First-principles data

## Co (space group P6_3/mmc, hexagonal), P interstitial migration, ferromagnetic, in the fastest direction, within the (001) plane, under 1 bar of P2, as if the solution stayed dilute and no compound formed
PBEsol + harmonic transition-state theory on rescaled RPBE geometries and vibrations results
remark: not checked against measurements
common logarithm of the permeability coefficient in atoms per metre per second at 100 °C: 2.0
common logarithm of the permeability coefficient in atoms per metre per second at 400 °C: 9.4
common logarithm of the permeability coefficient in atoms per metre per second at 800 °C: 12.8